Task: estimate the dielectric-dependent r2SCAN hybrid on r2SCAN geometries result for Sb substituting for Si at the 90° Shockley partial in silicon in Fd-3m (Burgers vector 1/6⟨112⟩, line along ⟨110⟩, glide plane (111), core structure: glide set, with the double-period reconstruction, one defect per 15.4 Å of line) (remark: the same calculation in r2SCAN missed its lab check).
Answer: binding energy to the dislocation (positive if they attract, charge +1) 0.30 eV